Within r2SCAN+rVV10, a 5-atom Rh cluster on α-cristobalite SiO2(101) with 2.4 OSiMe3 and 2.4 OH per nm² (lowest flat-lying form) (remark: may include a change of the surface itself; an atom lies within the surface; the flat form isn't level) is found to have a shortest Rh-Rh internuclear distance in the cluster of 2.29 Å, a distance to the nearest surface H atom of 1.87 Å, a cluster net charge from Bader analysis of 0.07 e, a cluster-projected net spin moment, Hirshfeld scheme of 1.0 μB and an adhesion energy relative to the free cluster frozen in its supported geometry (positive = bound) of 3.36 eV.